Relaxed structures from a DFT study of C on Si's site near the interface of SiO2 on the polar faces of 4H-SiC

They can include metastable forms and reference structures, such as a clean host or a free molecule. Learned potentials proposed many of the starting structures, and made any amorphous part.

A periodic cell (C92H8O63Si119, charge +2), relaxed in HSE06:
282
Lattice="11.0972 0 0 -0.4268 11.089 0 -0.8096 0.6209 25.9901" pbc="T T T"
C 4.051 4.625 0.498
C 3.164 7.621 0.623
C 7.962 1.044 0.737
C 4.933 1.625 0.662
C 0.962 5.288 0.719
C 6.154 6.856 0.705
C 8.272 9.029 0.706
C 10.848 0.114 0.769
C 1.884 2.379 0.771
C 10.01 3.043 0.796
C 7.026 3.885 0.784
C 9.192 6.059 0.79
C 0.185 8.29 0.809
C 5.303 9.815 0.787
C 2.316 10.561 0.766
Si 3.625 2.895 1.238
Si 2.751 5.854 1.171
Si 5.725 5.127 1.292
Si 4.871 8.085 1.332
Si 1.898 8.823 1.347
Si 7.028 10.326 1.277
Si 1.455 0.66 1.388
Si 6.587 2.173 1.363
Si 0.597 3.572 1.397
Si 8.732 4.314 1.392
Si -0.226 6.595 1.445
Si 7.847 7.328 1.35
Si 9.976 9.505 1.381
Si 4.029 11.042 1.371
Si 9.63 1.363 1.509
C 2.75 5.842 3.128
C 6.596 2.15 3.247
C 3.621 2.897 3.17
C 5.726 5.109 3.198
C 7.879 7.317 3.234
C 4.878 8.072 3.22
C 1.907 8.806 3.238
C 7.036 10.313 3.198
C 1.469 0.668 3.27
C 9.603 1.388 3.345
C 0.619 3.608 3.274
C 8.736 4.358 3.266
C -0.219 6.571 3.293
C 10.002 9.523 3.265
C 4.036 11.035 3.251
Si 2.341 4.128 3.828
Si 4.447 6.344 3.828
Si 6.589 8.576 3.839
Si 6.168 0.43 3.872
Si 3.184 1.181 3.865
Si 0.21 1.896 3.933
Si 8.297 2.636 3.899
Si 5.306 3.389 3.851
Si 10.443 4.846 3.898
Si 7.434 5.596 3.858
Si 1.501 7.078 3.858
Si 9.58 7.81 3.895
Si 3.607 9.31 3.874
Si 0.619 10.03 3.888
Si 8.724 10.754 3.909
C 2.348 4.128 5.74
C 4.457 6.347 5.733
C 6.593 8.57 5.739
C 6.173 0.42 5.764
C 3.188 1.176 5.768
C 0.204 1.9 5.806
C 8.299 2.636 5.779
C 5.316 3.384 5.751
C 10.445 4.853 5.777
C 7.445 5.6 5.751
C 1.498 7.078 5.752
C 9.588 7.811 5.775
C 3.612 9.308 5.768
C 0.625 10.033 5.783
C 8.726 10.758 5.789
Si 1.489 0.67 6.415
Si 9.583 1.399 6.398
Si 6.59 2.139 6.391
Si 3.618 2.894 6.398
Si 0.645 3.631 6.389
Si 8.731 4.364 6.382
Si 5.735 5.113 6.369
Si 2.769 5.846 6.39
Si -0.21 6.581 6.377
Si 7.87 7.331 6.37
Si 4.89 8.071 6.38
Si 1.914 8.802 6.399
Si 10.016 9.535 6.41
Si 7.02 10.281 6.409
Si 4.042 11.029 6.404
C 7.865 7.346 8.245
C 1.486 0.68 8.304
C 9.578 1.4 8.271
C 6.584 2.134 8.274
C 3.62 2.894 8.296
C 0.65 3.638 8.267
C 8.733 4.367 8.26
C 5.731 5.122 8.252
C 2.766 5.853 8.285
C -0.206 6.592 8.251
C 4.893 8.078 8.274
C 1.913 8.81 8.289
C 10.013 9.547 8.292
C 7.017 10.291 8.3
C 4.041 11.033 8.301
Si 9.17 6.125 8.834
Si 7.879 0.925 8.942
Si 1.919 2.409 8.942
Si 10.047 3.114 8.865
Si 6.996 3.861 8.855
Si 4.042 4.615 8.932
Si 1.062 5.355 8.921
Si 6.171 6.84 8.901
Si 3.198 7.575 8.929
Si 0.206 8.31 8.911
Si 8.3 9.058 8.924
Si 5.316 9.795 8.945
Si 2.344 10.533 8.937
Si -0.654 11.276 8.925
Si 4.891 1.659 8.966
C 10.061 3.105 10.724
C 6.984 3.853 10.705
C 9.166 6.137 10.678
C 1.916 2.427 10.841
C 4.044 4.624 10.832
C 1.06 5.356 10.822
C 6.17 6.846 10.791
C 3.201 7.585 10.827
C 0.198 8.311 10.793
C 8.293 9.066 10.817
C 5.314 9.805 10.848
C 2.341 10.544 10.825
C -0.661 11.293 10.809
C 7.882 0.937 10.852
C 4.888 1.666 10.895
Si 8.728 4.375 11.108
Si 1.477 0.698 11.432
Si 5.773 5.112 11.407
Si -0.254 6.578 11.407
Si 7.881 7.319 11.405
Si 1.898 8.819 11.433
Si 10.015 9.563 11.41
Si 9.589 1.444 11.485
Si 6.607 2.174 11.507
Si 3.605 2.923 11.532
Si 0.608 3.642 11.479
Si 2.768 5.864 11.467
Si 4.905 8.082 11.486
Si 7.014 10.306 11.493
Si 4.033 11.023 11.533
C 8.753 4.341 12.828
C 1.485 0.699 13.28
C 5.83 5.097 13.276
C -0.272 6.543 13.294
C 7.912 7.28 13.288
C 1.883 8.814 13.294
C 10.027 9.573 13.266
C 9.591 1.466 13.444
C 0.575 3.643 13.418
C 2.795 5.879 13.359
C 4.932 8.079 13.412
C 7.018 10.306 13.388
C 6.628 2.184 13.454
C 3.592 2.944 13.483
C 4.037 11.007 13.464
Si 7.648 5.454 13.81
Si 9.609 7.828 13.846
Si 8.364 2.901 13.911
Si 10.202 4.813 13.861
Si 4.562 6.326 13.927
Si 1.428 7.092 13.907
Si 0.623 10.067 13.901
Si 3.16 1.175 14.007
Si 0.228 1.893 14.017
Si 5.355 3.444 14.002
Si 6.678 8.541 13.998
Si 8.741 10.787 13.958
Si 6.171 0.452 14.13
Si 2.253 4.224 14.061
Si 3.555 9.238 14.05
C 8.733 4.435 15.147
H 1.264 7.157 15.353
O 4.805 6.22 15.544
O 9.575 7.944 15.465
O 0.668 10.24 15.536
O 2.921 1.079 15.626
O 5.525 3.692 15.615
O 7.035 8.555 15.614
O 3.284 8.955 15.637
O 8.774 10.512 15.575
O 0.401 1.677 15.668
O 1.991 4.528 15.659
O 5.975 0.427 15.762
Si 8.538 9.002 16.143
Si 1.502 0.569 16.249
H 8.717 4.48 16.23
Si 5.195 4.988 16.529
H 10.231 1.696 17.038
C 6.205 0.671 17.123
Si 2.404 5.173 17.102
O 2.454 6.787 17.101
Si 3.075 8.288 17.115
O 7.196 1.611 17.236
O 3.888 4.63 17.393
O 5.013 1.153 17.675
O 6.264 5.392 17.656
O 4.561 8.305 17.724
O 8.861 8.905 17.69
O 6.166 10.551 17.705
O 9.784 1.396 17.836
O 1.173 11.508 17.843
O 2.071 9.123 18.058
Si 8.386 2.012 18.304
O 1.524 4.576 18.313
O 8.528 3.643 18.382
Si 5.621 9.217 18.516
O 8.854 6.383 18.615
Si 8.398 7.923 18.887
O 6.804 8.2 18.937
Si 1.458 10.324 18.948
Si 4.652 2.107 18.983
O 3.1 2.579 19.055
O 5.618 3.363 19.119
Si 5.891 4.952 19.214
Si 8.651 4.946 19.364
Si 1.97 3.617 19.562
O 8.039 1.345 19.732
O 0.057 9.99 19.657
H 4.797 5.725 19.793
O 4.921 9.696 19.87
O 0.637 2.856 20.09
O 7.224 5.12 20.117
O 9.104 8.426 20.236
O 2.506 10.666 20.155
O 4.935 1.216 20.285
O 9.835 4.677 20.419
Si 4.06 10.803 20.632
O 2.488 4.538 20.828
Si 10.075 9.59 20.786
Si -0.465 3.458 21.132
Si 8.636 1.067 21.205
O 9.152 10.838 21.246
O 9.585 2.329 21.595
O 1.087 6.612 21.724
O -0.222 8.949 22.047
Si 1.666 5.139 22.1
O 7.352 0.913 22.204
O 4.521 10.662 22.18
O 0.404 4.123 22.354
Si 0.238 7.567 22.717
Si 5.622 11.495 23.04
O 10.01 6.734 23.193
O 2.513 5.37 23.473
O 5.218 1.516 23.846
O 1.19 7.865 24.006
O 8.814 4.457 24.132
O 9.732 2.025 24.313
O 4.2 3.686 24.269
O 5.046 6.002 24.305
O 3.951 8.217 24.283
O 6.697 8.217 24.313
O 2.359 10.114 24.34
O 6.158 10.616 24.279
O -0.005 11.262 24.346
O 2.627 1.595 24.39
O 8.715 10.365 24.358
Si 9.599 5.859 24.467
Si 3.672 5.145 24.581
Si 2.441 8.559 24.749
Si 4.096 2.185 24.756
Si 5.314 7.513 24.819
Si 7.316 9.661 24.831
Si 1.495 11.33 24.906
Si 9.624 11.629 24.886
Si 8.785 3.111 25.055
O -0.099 5.665 25.316
O 7.435 2.133 25.362
O 8.589 6.769 25.37
H 0.991 3.011 25.667
H 6.243 4.486 25.68
H -0.645 8.863 25.705
H 4.468 10.448 25.684

A periodic cell (C183H16O126Si239, charge +1, net moment 1 μB), relaxed in HSE06:
564
Lattice="10.6704 11.089 0 -11.524 11.089 0 -0.8096 0.6209 25.9901" pbc="T T T"
C 4.058 4.633 0.511
C 3.627 15.718 0.512
C 3.162 7.623 0.632
C 2.738 18.713 0.636
C 0.967 5.299 0.734
C -4.948 6.861 0.712
C 6.152 6.863 0.715
C -2.833 9.037 0.699
C 8.272 9.032 0.716
C -3.564 12.134 0.747
C 7.534 12.136 0.747
C -6.589 12.722 0.662
C 4.508 12.718 0.659
C 0.539 16.388 0.735
C 1.885 2.381 0.776
C -1.086 3.053 0.805
C -1.915 6.07 0.811
C 0.178 8.291 0.813
C -5.793 9.818 0.79
C 5.302 9.816 0.793
C -8.78 10.562 0.772
C 2.314 10.561 0.77
C -0.678 11.207 0.772
C 10.423 11.204 0.783
C 1.457 13.47 0.774
C -1.512 14.14 0.801
C -4.493 14.979 0.793
C 6.602 14.98 0.791
C -2.342 17.158 0.817
C -0.246 19.38 0.818
Si 2.749 5.851 1.18
Si -7.898 13.987 1.245
Si 3.199 13.983 1.244
Si 2.321 16.939 1.18
Si -6.225 8.087 1.342
Si 4.871 8.086 1.34
Si -4.067 10.328 1.287
Si 7.031 10.328 1.284
Si -5.79 16.219 1.304
Si 5.304 16.217 1.303
Si 0.604 3.58 1.4
Si -2.364 4.322 1.401
Si -0.229 6.586 1.445
Si -3.248 7.324 1.351
Si 1.89 8.819 1.352
Si -1.122 9.503 1.38
Si -7.065 11.043 1.375
Si 4.031 11.042 1.373
Si -10.066 11.752 1.396
Si 1.028 11.751 1.392
Si -4.929 13.266 1.367
Si 6.167 13.265 1.365
Si 0.178 14.668 1.399
Si -2.789 15.41 1.402
Si -0.655 17.675 1.448
Si -3.673 18.412 1.36
Si 1.466 19.909 1.355
Si -1.544 20.591 1.391
Si -1.895 12.455 1.512
Si 9.203 12.456 1.513
C 2.748 5.844 3.132
C 2.321 16.934 3.132
C -3.225 7.323 3.236
C -6.223 8.075 3.225
C 4.873 8.074 3.224
C 1.901 8.807 3.239
C -4.066 10.314 3.202
C 7.031 10.315 3.201
C -4.932 13.242 3.25
C 6.164 13.243 3.249
C -7.905 13.989 3.172
C 3.191 13.988 3.171
C -5.799 16.202 3.204
C 5.297 16.203 3.204
C -3.651 18.41 3.242
C 1.477 19.897 3.242
C 0.617 3.611 3.276
C -2.365 4.361 3.272
C -0.225 6.574 3.298
C -1.103 9.524 3.263
C -7.064 11.038 3.253
C 4.031 11.037 3.25
C -10.057 11.759 3.274
C 1.038 11.758 3.27
C -1.925 12.479 3.345
C 9.173 12.48 3.346
C 0.19 14.699 3.275
C -2.79 15.448 3.273
C -0.65 17.663 3.3
C -1.526 20.613 3.271
Si 2.339 4.128 3.828
Si 4.444 6.343 3.828
Si -4.509 8.574 3.842
Si 6.588 8.574 3.839
Si 1.913 15.217 3.828
Si 4.018 17.433 3.83
Si 0.209 1.897 3.931
Si -0.655 4.847 3.9
Si -3.663 5.599 3.859
Si 1.494 7.074 3.856
Si -1.52 7.807 3.892
Si -7.493 9.309 3.874
Si 3.602 9.309 3.87
Si 0.613 10.027 3.885
Si -2.375 10.752 3.907
Si 8.723 10.753 3.907
Si -5.356 11.52 3.871
Si 5.741 11.52 3.868
Si -8.341 12.27 3.866
Si 2.754 12.269 3.863
Si -0.219 12.986 3.93
Si -3.228 13.725 3.899
Si 7.868 13.726 3.898
Si -6.217 14.478 3.851
Si 4.879 14.479 3.85
Si -1.081 15.935 3.9
Si -4.089 16.686 3.86
Si 1.069 18.164 3.858
Si -1.945 18.896 3.895
Si 0.19 21.117 3.889
C 2.342 4.128 5.74
C 4.45 6.347 5.732
C -4.51 8.57 5.743
C 6.586 8.57 5.738
C 4.883 14.474 5.75
C 1.915 15.219 5.738
C 4.024 17.438 5.734
C 0.2 1.9 5.804
C -0.657 4.853 5.777
C -3.658 5.602 5.752
C 1.49 7.076 5.752
C -1.517 7.811 5.776
C -7.491 9.309 5.769
C 3.602 9.308 5.763
C 0.616 10.032 5.78
C -2.377 10.757 5.788
C 8.721 10.758 5.786
C -5.357 11.509 5.764
C 5.739 11.51 5.759
C -8.341 12.265 5.769
C 2.753 12.266 5.764
C -0.23 12.989 5.803
C -3.23 13.724 5.779
C 7.868 13.726 5.778
C -6.214 14.473 5.751
C -1.083 15.943 5.777
C -4.085 16.689 5.75
C 1.066 18.167 5.753
C -1.941 18.901 5.776
C 0.194 21.122 5.783
Si 0.639 3.633 6.385
Si -2.372 4.366 6.377
Si 2.76 5.848 6.384
Si -0.219 6.583 6.374
Si -3.236 7.333 6.368
Si -6.214 8.072 6.377
Si 4.881 8.071 6.37
Si -9.19 8.803 6.396
Si 1.903 8.801 6.391
Si -1.091 9.534 6.405
Si -4.085 10.281 6.404
Si 7.012 10.282 6.397
Si -7.062 11.03 6.398
Si 4.033 11.03 6.391
Si -10.042 11.761 6.41
Si 1.051 11.76 6.406
Si -1.948 12.487 6.391
Si 9.15 12.488 6.39
Si -4.941 13.23 6.383
Si 6.156 13.231 6.38
Si -7.913 13.985 6.392
Si 3.183 13.985 6.389
Si 0.212 14.722 6.383
Si -2.799 15.454 6.375
Si -5.797 16.205 6.362
Si 5.3 16.205 6.364
Si 2.334 16.937 6.386
Si -0.644 17.672 6.373
Si -3.662 18.422 6.362
Si -1.515 20.625 6.402
C -5.373 5.119 8.248
C -3.238 7.342 8.247
C -5.8 16.208 8.245
C -0.638 17.678 8.249
C -3.663 18.429 8.236
C 0.644 3.635 8.263
C -2.368 4.365 8.256
C 2.756 5.848 8.283
C -0.215 6.589 8.252
C -6.212 8.072 8.276
C 4.883 8.071 8.265
C -9.188 8.805 8.289
C 1.903 8.803 8.283
C -1.091 9.541 8.293
C -4.087 10.287 8.299
C 7.013 10.287 8.288
C -7.062 11.027 8.299
C 4.031 11.027 8.287
C -10.043 11.765 8.302
C 1.049 11.764 8.296
C -1.95 12.485 8.265
C 9.15 12.486 8.262
C -4.945 13.221 8.269
C 6.152 13.221 8.262
C -7.911 13.98 8.293
C 3.185 13.98 8.288
C 0.217 14.723 8.261
C -2.794 15.453 8.254
C 2.332 16.937 8.284
C -1.512 20.631 8.286
Si -1.938 6.123 8.83
Si -1.485 14.2 8.85
Si -4.534 14.955 8.835
Si 6.563 14.952 8.838
Si -2.362 17.212 8.821
Si -1.058 3.113 8.851
Si 1.05 5.353 8.913
Si -4.935 6.837 8.894
Si -7.909 7.571 8.921
Si 3.186 7.573 8.915
Si 0.194 8.307 8.906
Si -2.806 9.055 8.916
Si -5.79 9.791 8.934
Si 5.306 9.791 8.918
Si -8.762 10.53 8.927
Si 2.329 10.528 8.916
Si -11.761 11.273 8.911
Si -0.666 11.271 8.913
Si -3.652 12.013 8.923
Si 7.446 12.014 8.915
Si -6.643 12.747 8.947
Si 4.454 12.746 8.939
Si -9.615 13.497 8.928
Si 1.482 13.495 8.925
Si -7.492 15.705 8.917
Si 3.606 15.702 8.919
Si 0.626 16.441 8.911
Si -5.361 17.929 8.883
Si -0.227 19.397 8.904
Si -3.228 20.143 8.9
C -1.046 3.102 10.712
C -1.94 6.131 10.68
C -1.473 14.187 10.711
C -4.542 14.948 10.688
C 6.554 14.942 10.688
C -2.361 17.219 10.668
C 1.047 5.351 10.823
C -4.934 6.836 10.793
C -7.904 7.573 10.828
C 3.19 7.576 10.82
C 0.188 8.303 10.798
C -2.812 9.059 10.821
C -5.789 9.792 10.849
C 5.308 9.793 10.821
C -8.761 10.534 10.825
C 2.324 10.53 10.805
C -11.763 11.283 10.802
C -0.672 11.28 10.806
C -3.649 12.021 10.841
C 7.452 12.019 10.825
C -9.616 13.508 10.836
C 1.479 13.503 10.83
C -7.487 15.707 10.824
C 3.61 15.702 10.825
C 0.625 16.437 10.819
C -5.358 17.931 10.778
C -0.228 19.393 10.795
C -3.226 20.143 10.793
C -6.643 12.747 10.884
C 4.452 12.744 10.867
Si -2.369 4.362 11.093
Si -2.79 15.453 11.085
Si -5.329 5.096 11.391
Si 2.76 5.853 11.45
Si -0.263 6.569 11.401
Si -3.222 7.307 11.398
Si -9.196 8.805 11.426
Si 1.893 8.807 11.418
Si -1.088 9.55 11.405
Si 7.02 10.287 11.432
Si -10.052 11.774 11.413
Si 1.043 11.77 11.409
Si -4.919 13.268 11.448
Si 6.177 13.258 11.45
Si -5.755 16.198 11.378
Si -0.683 17.658 11.39
Si -3.641 18.398 11.378
Si -1.509 20.64 11.392
Si -1.511 1.433 11.453
Si 0.6 3.63 11.459
Si -6.199 8.062 11.472
Si 4.899 8.072 11.454
Si -4.086 10.297 11.465
Si -7.068 11.008 11.505
Si 4.019 11.004 11.477
Si -1.937 12.521 11.459
Si -7.925 14.002 11.5
Si 3.173 13.993 11.496
Si 0.176 14.715 11.452
Si 2.337 16.935 11.455
C -2.363 4.346 12.817
C -2.782 15.44 12.809
C -5.283 5.081 13.272
C -0.293 6.539 13.304
C -3.207 7.28 13.297
C -9.211 8.803 13.305
C 1.874 8.802 13.294
C -1.088 9.564 13.278
C 7.021 10.284 13.318
C -10.045 11.776 13.272
C 1.045 11.771 13.267
C -5.706 16.196 13.258
C -0.711 17.63 13.288
C -3.621 18.369 13.272
C -1.504 20.655 13.262
C -1.516 1.459 13.429
C 0.561 3.633 13.415
C 2.78 5.869 13.356
C -6.182 8.055 13.416
C 4.918 8.069 13.392
C -4.093 10.309 13.388
C 4.015 10.984 13.401
C -1.945 12.547 13.444
C -4.901 13.3 13.394
C 6.191 13.268 13.384
C 0.134 14.719 13.404
C 2.355 16.948 13.362
C -7.062 10.996 13.471
C -7.94 14.025 13.466
C 3.153 14.009 13.455
Si -0.91 4.798 13.847
Si -3.466 5.439 13.797
Si -1.324 15.895 13.834
Si -3.881 16.544 13.779
Si -1.927 18.912 13.837
Si -2.746 2.886 13.873
Si -6.545 6.292 13.928
Si 4.548 6.321 13.903
Si 1.415 7.08 13.895
Si -1.51 7.819 13.856
Si 6.663 8.534 13.947
Si -10.478 10.051 13.882
Si 0.616 10.051 13.886
Si 8.727 10.781 13.923
Si -3.155 13.992 13.87
Si -6.181 14.544 13.944
Si 0.992 18.162 13.891
Si 0.218 1.88 13.996
Si 2.243 4.207 14.037
Si -4.449 8.53 13.979
Si 3.553 9.221 14.029
Si -2.362 10.78 13.958
Si 5.741 11.516 13.958
Si -5.35 11.583 13.985
Si 2.73 12.239 13.963
Si -8.371 12.256 13.975
Si -0.202 12.969 13.993
Si 4.916 14.502 13.959
Si 1.821 15.278 14.031
Si -7.539 9.203 14.062
C -2.384 4.409 15.134
C -2.798 15.517 15.124
H 1.262 7.145 15.344
H 0.816 18.232 15.335
O 4.784 6.199 15.537
O -1.584 7.94 15.488
O -10.413 10.211 15.528
O 0.665 10.216 15.531
O -1.986 19.035 15.467
O -6.309 6.152 15.558
O -4.143 8.576 15.618
O 6.99 8.56 15.578
O 3.329 8.925 15.646
O -2.371 10.5 15.589
O 8.733 10.513 15.552
O 5.635 11.492 15.573
O -8.58 12.146 15.606
O 2.512 12.123 15.594
O 5.063 14.707 15.591
O -5.991 14.768 15.58
O 0.416 1.65 15.658
O 2.011 4.474 15.659
O -7.737 8.89 15.684
O -5.482 11.83 15.721
O -0.016 12.746 15.659
O 1.569 15.524 15.65
Si -2.633 8.989 16.148
Si -3.041 20.092 16.112
H -2.401 4.442 16.218
Si -10.002 11.632 16.216
Si 1.092 11.634 16.223
H -2.809 15.57 16.208
Si 4.749 15.99 16.526
Si -6.332 16.059 16.502
C -5.411 12.503 16.798
H -1.264 12.805 16.932
H -0.703 1.667 17.088
Si 2.41 5.124 17.092
O 2.43 6.736 17.097
Si -8.055 8.159 17.113
Si 3.076 8.231 17.104
Si 5.791 11.79 17.135
Si 1.95 16.173 17.088
O 1.918 17.787 17.067
O -4.285 12.95 17.193
O 7.027 12.806 17.314
O -6.494 12.734 17.443
O -7.618 15.673 17.4
O 3.444 15.669 17.419
O -5.245 16.407 17.641
O -4.816 5.235 17.65
O -2.42 8.872 17.718
O -1.743 12.545 17.732
O 4.457 12.502 17.726
O -2.784 20.028 17.681
O 4.531 8.143 17.791
O -9.854 11.474 17.814
O 1.194 11.485 17.826
O -1.082 1.426 17.943
O -6.631 7.943 17.857
O -5.065 10.111 17.876
O 6.059 10.362 17.861
O 2.088 9.095 18.047
O -9.016 9.055 18.052
O 1.546 4.532 18.324
Si -3.041 13.233 18.316
O 1.063 15.606 18.313
O -2.321 3.699 18.443
Si 8.193 13.168 18.367
O -2.896 14.833 18.446
Si 5.57 9.029 18.64
O -2.584 17.532 18.627
O -2.069 6.388 18.689
Si -5.546 8.754 18.7
Si -2.698 7.859 18.941
Si -9.618 10.284 18.913
Si 1.469 10.3 18.931
Si -3.131 19.041 18.903
Si -6.862 13.313 19.011
O -4.741 19.126 19.043
O -4.318 7.794 19.09
Si 4.142 13.255 19.127
O -8.409 13.677 19.204
Si -5.615 16.13 19.232
Si -5.16 4.965 19.251
O 2.587 13.655 19.263
O -5.912 14.532 19.347
Si -2.325 4.969 19.445
O 5.089 14.509 19.387
Si -2.823 16.142 19.425
Si 1.963 3.658 19.635
O 0.053 9.971 19.629
Si 1.468 14.741 19.636
O -3.435 12.492 19.681
H -6.709 16.944 19.746
O -0.342 21.085 19.655
H -6.192 5.85 19.782
O 7.747 12.521 19.779
O -6.422 12.061 19.882
O -6.189 9.409 20.015
O 4.842 9.504 19.986
O -3.792 5.109 20.107
O -8.545 10.624 20.101
O -4.276 16.322 20.116
O 0.65 2.893 20.185
O 2.499 10.631 20.16
O 0.118 14.007 20.155
O -2.426 19.592 20.23
O -2.061 8.512 20.256
O 4.543 12.199 20.268
Si -6.99 10.705 20.547
O -1.698 15.882 20.535
O -1.214 4.73 20.582
Si 4.053 10.723 20.669
Si -1.025 9.63 20.783
Si -1.424 20.718 20.8
O 2.493 4.613 20.858
O 1.995 15.695 20.861
O -1.904 10.926 21.216
Si -2.888 12.212 21.192
Si -0.935 14.628 21.229
Si -0.426 3.491 21.264
O 9.21 10.886 21.28
Si 8.257 12.197 21.271
O -2.017 13.508 21.624
O -1.47 2.359 21.71
O 1.064 6.647 21.744
O 0.628 17.738 21.761
O -0.248 8.974 22.043
O -6.593 10.805 22.101
O -4.198 12.04 22.138
O -0.647 20.064 22.058
Si 1.69 5.205 22.156
O 4.531 10.651 22.215
O 6.933 12.008 22.204
Si 1.215 16.28 22.165
O -0.038 15.251 22.441
O 0.478 4.143 22.458
Si 0.21 7.598 22.744
Si -0.217 18.688 22.763
Si -5.478 11.549 23.026
Si 5.628 11.512 23.061
O -1.107 6.757 23.209
O -1.543 17.856 23.219
O 2.558 5.475 23.492
O 2.085 16.515 23.507
O 4.789 12.64 23.825
O -6.293 12.654 23.842
O 1.165 7.903 24.018
O 0.74 18.982 24.039
O -2.266 4.457 24.128
O -2.701 15.549 24.128
O -4.942 10.62 24.214
O -7.382 14.786 24.248
O -1.351 2.032 24.339
O -6.049 6.002 24.315
O -7.158 8.207 24.282
O -4.422 8.235 24.308
O 3.937 8.19 24.287
O -8.733 10.115 24.343
O 2.365 10.114 24.345
O -2.399 10.39 24.346
O 6.17 10.652 24.302
O -0.006 11.259 24.347
O -1.779 13.124 24.314
O 3.727 14.782 24.253
O -6.445 17.088 24.326
O -4.846 19.337 24.307
O -11.099 11.265 24.352
O -8.886 12.67 24.383
O 2.203 12.673 24.384
O -2.809 21.466 24.363
Si -1.501 5.868 24.492
Si -1.936 16.959 24.497
Si 3.244 16.246 24.616
Si -7.835 16.259 24.617
Si -5.789 7.515 24.837
Si 5.317 7.519 24.84
Si -8.658 8.564 24.778
Si 2.437 8.561 24.771
Si -3.794 9.676 24.831
Si -7.436 13.291 24.77
Si 3.662 13.283 24.762
Si 7.317 9.675 24.854
Si -9.6 11.327 24.921
Si 1.494 11.326 24.919
Si -1.472 11.638 24.899
Si 9.63 11.633 24.912
Si -2.307 3.122 25.074
Si -2.73 14.209 25.069
O -0.093 5.663 25.313
O -0.529 16.75 25.315
O -2.532 6.765 25.37
O -4.075 13.222 25.36
O 7.012 13.236 25.362
O -2.967 17.854 25.375
H 0.992 3.011 25.672
H -0.65 8.865 25.709
H 4.463 10.45 25.69
H -6.632 10.451 25.687
H 0.565 14.1 25.671
H -5.272 15.587 25.689
H 5.82 15.586 25.687
H -1.077 19.956 25.714
